Computed values

PBEsol gives CrO (space group P-62m) (remark: not the ground state) a density of states within about 0.2 eV of the Fermi energy of 1.033 states/eV per atom, a degree of spin polarisation around E_F of 82.39 % and a maximum spin magnetic moment on a single atom of 2.199 μ_B. r2SCAN+D4 gives SbCl₅ (space group No. 194) (P = 1 GPa) (remark: doubtful) a hole effective mass m_h* harmonically averaged over directions of 3.372 m₀. MACE-MPA-0 (machine-learned potential) gives H-type La₂Si₂O₇ (+1.6% uniaxial deformation along [010], cell otherwise fixed) an energy difference ΔE with respect to the unstrained lattice of 1.751 meV/atom and a σ (uniaxial, tension positive) of 2.510 GPa. PET-OMat-S (machine-learned potential) gives γ′-TiCo₃ (+1.5% uniaxial deformation along [111], cell otherwise fixed) an energy difference ΔE with respect to the unstrained lattice of 2.698 meV/atom and a σ (uniaxial, tension positive) of 5.003 GPa. vdW-DF2 predicts that CdGeZn₂O₄ (space group No. 10) (remark: doubtful: it includes the strain energy of another functional's geometry) has a ΔE_f of -1.20 eV per atom. r2SCAN predicts that Hf2Nb2B3 (space group C2/m) has a density of states within about 0.2 eV of the Fermi energy of 0.409 states/eV per atom. r2SCAN predicts that the Zr-Cu compound Zr₄Cu₃ (space group No. 139) (in the unit cell of Ti₄Cu₃) has a density of states within about 0.2 eV of the Fermi energy of 0.503 states/eV per atom. GLLB-SC predicts that CBr₄ (space group No. 43) has a conduction-band effective mass of 1.47 m₀. HSE06+D3(BJ) gives C₂₈H₂₂O₂S₄ (space group No. 14) (P = 1.5 GPa) (remark: doubtful: the cell isn't fully relaxed) a conduction-band effective mass of 2.04 m₀. HSE06+D3(BJ) gives downeyite (SeO₂) a calculated band gap E_g of 5.02 eV. PET-MAD-S 1.6 (machine-learned potential) predicts that ZnGa₂Po₄ (space group No. 40) has a G_VRH of 16.68 GPa, a polycrystalline Young's modulus (Hill) of 42.44 GPa, a highest phonon frequency at q = 0 for the cell used in the calculation of 196.1 cm^-1, a ΔE vs. I-4 order of 9.786 meV/atom, a Poisson's ratio (Voigt–Reuss–Hill average) of 0.273 and a v_L (polycrystal) of 2.675 km s⁻¹. In experiments on unstrained Se (gray, helical chains, P3121), the band gap is 1.84 eV. HSE06+D3(BJ) gives Se (space group No. 20) (uniaxial strain ∥ [010]: -2%) a calculated band gap E_g of 1.63 eV. LDA predicts that calcium magnesium germanide (CaMgGe) (space group No. 189) has a volume per atom of 21.8 Å^3/atom. Experimentally, unstrained InP (F-43m) has a band gap of 1.35 eV (300 K). PBEsol predicts that rock-salt InP (space group Fm-3m) (-1.5% biaxial strain in the (001) plane, other dimensions held) has a calculated band gap E_g of 0.00 eV. HSE06+D3 gives AuS₂Cl (space group No. 20) (uniaxial strain ∥ [100]: +0.5%) a lattice parameter a of 8.254 Å, a b-axis lattice constant of 10.90 Å, a c-axis lattice parameter of 4.483 Å, a mass density of 4.882 g/cc, a ⟨d_NN⟩ of 2.157 Å and a shortest Au–neighbor distance in the first coordination shell of 2.337 Å. r2SCAN gives sodium tantalum fluoride (NaTaF₆) (space group No. 132) (remark: doubtful) a conduction-band effective mass of 6.37 m₀. r2SCAN gives Nb7Cu (space group I4/mmm) a mass density of 8.547 g/cc, a ⟨d_NN⟩ of 2.806 Å, a lattice parameter a of 4.598 Å, a c-axis lattice parameter of 13.12 Å and a Cu-site bond length averaged over the 8 nearest neighbours of 2.815 Å. SevenNet-l3i5 (machine-learned potential) predicts that the La-Ni-In compound LaNi₂In (space group No. 194) has a softest optical mode frequency at q = 0 (negative if unstable) of 47.87 cm^-1. mBJ predicts that polar orthorhombic ZrO₂ (applied [010]–[100] shear of +3%) has a hole effective mass m_h* harmonically averaged over directions of 2.165 m₀. PBEsol gives NbW8 (space group I4/mmm) (-3% biaxial strain in the (001) plane) a volume per atom of 15.3 Å^3/atom. r2SCAN predicts that Ag4Au4Al (space group Cm) has a density of states within about 0.2 eV of the Fermi energy of 0.276 states/eV per atom. HSE06 gives Cs₃MoO₃H₃ (space group No. 146) (uniaxial strain ∥ [1-100]: +1%) a calculated direct gap E_g,dir of 4.151 eV, an energy difference ΔE with respect to the unstrained lattice of 0.126 meV/atom and a σ (uniaxial, tension positive) of 0.276 GPa. v2-sregTM predicts that ZrCo5NiGe6 (space group Cmm2) has a density of states within about 0.4 eV of the Fermi energy of 0.640 states/eV per atom, a degree of spin polarisation around E_F of 7.67 % and a maximum spin magnetic moment on a single atom of 0.289 μ_B. MACE-MPA-0 (machine-learned potential) gives the V-Nb compound V₈Nb (space group No. 139) a second-order elastic constant C44 of 4.71 GPa and a Poisson's ratio (Voigt–Reuss–Hill average) of 0.445. PBEsol predicts that MnFe5Al4 (space group P4/mmm) (remark: doubtful) has a volume per atom of 11.3 Å^3/atom. PBEsol gives Zr8Co4SnSb3 (space group Cm) a density of states within about 0.4 eV of the Fermi energy of 0.832 states/eV per atom. HSE06 predicts that BaSrLi2S2F2 (space group P4mm) has a calculated band gap E_g of 4.58 eV. SCAN predicts that the Pd-Au-Al compound Pd₂AuAl (space group No. 123) has a density of states within about 0.2 eV of the Fermi energy of 0.309 states/eV per atom and a Fermi velocity averaged over the Fermi surface of 8.369 10⁵ m/s. HSE06 gives the Pd-Ag compound Pd₄Ag₅ (space group No. 71) ((100) biaxial strain, ε = +1.5%) a volume per atom of 16.6 Å^3/atom. PBEsol gives WPd8 (space group I4/mmm) a second-order elastic constant C33 of 292.0 GPa, a second-order elastic constant C44 of 113.8 GPa, a Poisson's ratio (Voigt–Reuss–Hill average) of 0.336, a v_L (polycrystal) of 5.029 km s⁻¹, a shear sound speed (polycrystalline) of 2.497 km s⁻¹ and a Θ_D (elastic) of 341.9 K. PBEsol predicts that the Co-Pd-Fe compound Co₃Pd₂Fe₃ (space group No. 156) has a net magnetic moment μ of 1.66 μB/atom. HISS predicts that Ag2CoGeSe4 (space group Pmn21) (spins up-up-down-down) has a net magnetic moment μ of 0.00 μB/atom.